First-principles data

Mo3Si in Pm-3n, antimony diffusing by the vacancy mechanism, substituting for Mo, as a complex with a vacant Mo site by RPBE on r2SCAN geometries (remark: the same calculation in r2SCAN missed its lab check; an upper bound) -> extrinsic diffusion activation energy (fixed vacancy concentration) 1.30 eV
RuTi in Pm-3m, Cr migration by the vacancy mechanism, on Ru's site, paired with a vacancy of Ru by RPBE on r2SCAN geometries (remark: the same calculation in r2SCAN missed its lab check; an upper bound) -> extrinsic diffusion activation energy (fixed vacancy concentration) 3.97 eV
V2N in P-31m, sodium diffusing by the vacancy mechanism, substituting for V, as a complex with a vacant V site by optB86b-vdW on r2SCAN geometries (remark: the same calculation in r2SCAN missed its lab check) -> extrinsic diffusion activation energy (fixed vacancy concentration) 2.30 eV
HfC in Fm-3m, chromium diffusing by the vacancy mechanism, substituting for Hf, as a complex with a vacant Hf site by DFT (r2SCAN) (remark: this method missed its lab check; a lower path may be missing) -> extrinsic diffusion activation energy (fixed vacancy concentration) 4.10 eV
Ni2Si in Pnma, beryllium diffusing by the vacancy mechanism, Ni sublattice, paired with V_Ni, lattice parameters b < a < c by RPBE on r2SCAN geometries (remark: the same calculation in r2SCAN missed its lab check) -> extrinsic diffusion activation energy (fixed vacancy concentration) 0.86 eV
Ni3Si in Pm-3m, ruthenium diffusing by the vacancy mechanism, substituting for Ni, as a complex with a vacant Ni site by RPBE on r2SCAN geometries (remark: the same calculation in r2SCAN missed its lab check; an upper bound) -> extrinsic diffusion activation energy (fixed vacancy concentration) 0.93 eV
RuSi in Pm-3m, cobalt diffusing by the vacancy mechanism, substituting for Si, as a complex with a vacant Si site by PBEsol on r2SCAN geometries (remark: the same calculation in r2SCAN missed its lab check; a structure wasn't relaxed in its final electronic state; may not be converged with the cell's size) -> extrinsic diffusion activation energy (fixed vacancy concentration) 3.26 eV
Ta2N in P-31m, vanadium diffusing by the vacancy mechanism, substituting for Ta, as a complex with a vacant Ta site by RPBE on r2SCAN geometries (remark: the same calculation in r2SCAN missed its lab check) -> extrinsic diffusion activation energy (fixed vacancy concentration) 3.23 eV